PET-MAD-S 1.6+D3(BJ) (machine-learned potential) predicts that TiPtS2Se2 (space group Cm) has a lowest ω_opt(Γ) (< 0 if imaginary) of 69.62 cm^-1, a κl,avg (300 K) of 8.729 W/m·K and a mean κ_lat of the monoisotopic crystal at T = 300 K of 8.830 W/m·K.

r2SCAN predicts that Ga2AlBSb4 (space group P-42m) has a lowest ω_opt(Γ) (< 0 if imaginary) of 62.27 cm^-1.

HISS+SOC gives BaW2S6 (space group C2/m) a lowest ω_opt(Γ) (< 0 if imaginary) of 31.75 cm^-1.

r2SCAN gives CdCuOS (space group P4/nmm) (+1.5% biaxial strain in the (100) plane, other dimensions held) a lowest ω_opt(Γ) (< 0 if imaginary) of 23.84 cm^-1.

PET-OMat-S+D3(BJ) (machine-learned potential) gives Ga5AlN2P4 (space group P3m1) (-1.6% biaxial strain in the (11-20) plane) a lowest ω_opt(Γ) (< 0 if imaginary) of 46.10 cm^-1.

optB86b-vdW gives LuIrCoIn (space group F-43m) a lowest ω_opt(Γ) (< 0 if imaginary) of 144.8 cm^-1.

rVV10 gives Sn2MgO2Cl2 (space group C2/m) a lowest ω_opt(Γ) (< 0 if imaginary) of 83.70 cm^-1.

PET-MAD-S 1.6 (machine-learned potential) gives K2RbYI6 (space group R3) a lowest ω_opt(Γ) (< 0 if imaginary) of 26.31 cm^-1.

PBEsol gives LiRh2Al (space group Fm-3m) a lowest ω_opt(Γ) (< 0 if imaginary) of 168.8 cm^-1.

r2SCAN+D3(BJ)-ATM predicts that alpha-copper gallium oxide (at 10 GPa) has a lowest ω_opt(Γ) (< 0 if imaginary) of 129.5 cm^-1, a direction-averaged optical dielectric constant of 5.598, a long-wavelength index of refraction (isotropic average) of 2.366 and a birefringence (ne − no) of -0.348.

r2SCAN gives K3VS2Se2 (space group Cmm2) a lowest ω_opt(Γ) (< 0 if imaginary) of 26.63 cm^-1, a direction-averaged optical dielectric constant of 2.069 and a long-wavelength index of refraction (isotropic average) of 1.438.

PET-OMat-S (machine-learned potential) gives Rb2PtSe2 (space group Immm) a lowest ω_opt(Γ) (< 0 if imaginary) of 45.21 cm^-1.

r2SCAN gives TiNiCu (space group I4mm) a lowest ω_opt(Γ) (< 0 if imaginary) of 193.3 cm^-1.

PET-MAD-S 1.6+D3(BJ) (machine-learned potential) gives BeZnTe2 (space group I-42d) a lowest ω_opt(Γ) (< 0 if imaginary) of 70.26 cm^-1, a κl,avg (300 K) of 19.81 W/m·K, a 300 K lattice thermal conductivity (LTC) transverse to the c axis of 20.22 W/m·K, a c-axis phonon thermal conductivity κph at T = 300 K of 19.00 W/m·K and a mean κ_lat of the monoisotopic crystal at T = 300 K of 20.97 W/m·K.

r2SCAN gives InAl4SbAs4 (space group R3m) a lowest ω_opt(Γ) (< 0 if imaginary) of 39.91 cm^-1.

HSE06 gives Zr4Cd (space group I4/mmm) a lowest ω_opt(Γ) (< 0 if imaginary) of 83.65 cm^-1.

PBEsol gives TiRhAg2 (space group I4/mmm) (at 1.5 GPa) a lowest ω_opt(Γ) (< 0 if imaginary) of 84.95 cm^-1.

PET-MAD-S 1.6 (machine-learned potential) predicts that HfRuTi2N2 (space group Pm) has a lowest ω_opt(Γ) (< 0 if imaginary) of 109.5 cm^-1.

SOGGA gives LaLuO3 (space group P-6m2) a lowest ω_opt(Γ) (< 0 if imaginary) of 84.78 cm^-1, a direction-averaged optical dielectric constant of 3.764, a long-wavelength index of refraction (isotropic average) of 1.940 and a birefringence (ne − no) of 0.281.

PET-OMat-S (machine-learned potential) predicts that AgSn2P3 (space group Cc) has a lowest ω_opt(Γ) (< 0 if imaginary) of 34.85 cm^-1.

HSE06 gives TaPtCu (space group P-6m2) a lowest ω_opt(Γ) (< 0 if imaginary) of 59.63 cm^-1.

PET-OMAD-S (machine-learned potential) predicts that Ga3Al2P2Sb3 (space group R3m) (-0.5% biaxial strain in the (0001) plane) has a lowest ω_opt(Γ) (< 0 if imaginary) of 33.89 cm^-1.

PBEsol gives Nb6Cu3Ag (space group Amm2) (-2.25% biaxial strain in the (010) plane, other dimensions held) a lowest ω_opt(Γ) (< 0 if imaginary) of 57.01 cm^-1.

PET-MAD-S 1.6 (machine-learned potential) predicts that NaSrAlF6 (space group P312) has a lowest ω_opt(Γ) (< 0 if imaginary) of 29.04 cm^-1.